DFT results

* Ga4ScAlN6 in Cm, monoclinic: GGA-PBE electron band mass 0.21 m₀
* Rb2SnBr2Cl4 in I4/mmm, tetragonal: SevenNet-l3i5 (machine-learned potential) formation energy -1.45 eV/atom
* BaSrNF in R3m: GGA-PBEsol lattice parameter a 3.822 Å, unit-cell parameter c 19.38 Å, crystallographic density Dx 5.242 g/cm^3, mean nearest-neighbour distance 2.637 Å, closest atom–atom distance 2.624 Å
* Mo3SeS5, two-dimensional crystal: GGA-PBE (remark: doubtful) electron affinity 4.33 eV
* KCu3O2 in R-3m, neutral Cu vacancy, 24-atom cell: PBE+D3 cell spin magnetic moment 0.969 μ_B, maximum local spin moment 0.119 μ_B
* NbPdSi in Pnma, orthorhombic, (001)-oriented surface, 15.0 Å thick film: GGA-PBE E_vac − EF 4.21 eV
* ordered Zr0.5Ti0.5O2 in P21, monoclinic, (001)-oriented surface, 5.1 Å thick film: vdW-DF-C09 electron affinity 1.76 eV
* ordered ScIn0.5Al0.5O3 in R3, rhombohedral, cerium-for-scandium substitution (site 1 of 2), sublattice concentration 1/8: r²SCAN computed largest spacing between adjacent energy levels near the Fermi level 3.857 eV, computed energy gap between occupied and unoccupied states 0.303 eV